At the optPBE-vdW level, Mn2 W7 [P-3m1, no. 164] shows a net magnetic moment of 0.28 μB/atom.
At the DFT (r2SCAN) level, Co3 Fe1 Sc2 [R-3m, no. 166] (remark: doubtful: two programs disagree under PBEsol) shows a net magnetic moment of 0.84 μB/atom.
According to rMS-RPBEl, Co1 Ga1 Ge1 [P4/nmm, no. 129] (under biaxial strain of -1.2% in the (001) plane) has a net magnetic moment of 0.17 μB/atom.
According to DFT (r2SCAN), In2 Mn1 O6 Sn1 [R3, no. 146] has a net magnetic moment of 0.50 μB/atom.
At the PBEsol+SOC level, MnFe2Al3 [Cmmm] (at 8 GPa) shows a net magnetic moment of 0.51 μB/atom.
At the DFT (r2SCAN) level, Cr3RuAl4 [P4/mmm] shows a net magnetic moment of 1.17 μB/atom.
At the hybrid DFT (HSE06) level, Mn<sub>4</sub>N (tetramanganese nitride) [Pm-3m, no. 221] (under biaxial strain of -1.5% in the (110) plane) shows a net magnetic moment of 2.58 μB/atom. As measured, unstrained Mn4N (Pm-3m) has a saturation moment per atom of 0.194 μB.
At the DFT-LDA level, Co2 Fe4 Ni1 Pd1 [P4mm, no. 99] (at p = 2 GPa) shows a net magnetic moment of 1.89 μB/atom.
At the DFT (r2SCAN) level, NpOs2Si2 [I4/mmm] shows a net magnetic moment of 0.73 μB/atom.
According to hybrid DFT (HSE06), Co3 Ni1 Pt1 [R3m, no. 160] (+1.5% uniaxial deformation along [010]) has a net magnetic moment of 1.43 μB/atom.
At the HISS level, Ba1 Fe2 Si1 [P6<sub>3</sub>/mmc, no. 194] (remark: doubtful: the cell isn't fully relaxed) shows a net magnetic moment of 1.40 μB/atom.
According to r2SCAN+rVV10, Co3 Ni1 Pd2 Pt2 [I-4m2, no. 119] (under biaxial strain of +1.5% in the (100) plane) has a net magnetic moment of 1.09 μB/atom.
At the hybrid DFT (HSE06) level, Co1 Fe1 Ni6 [P4/mmm, no. 123] shows a net magnetic moment of 1.25 μB/atom.
According to hybrid DFT (HSE06), NpAsS [P4/nmm] (+0.5% biaxial strain in the (001) plane) (remark: doubtful: the k-mesh, or the interpolation on it, may be too coarse) has a net magnetic moment of 1.25 μB/atom.
At the DFT (PBEsol) level, TaMoCo4Al2 [P4/mmm] shows a net magnetic moment of 0.55 μB/atom.
According to MS-B86bl, Pt3Ni4 [Immm] (spins ferromagnetic) has a net magnetic moment of 0.62 μB/atom.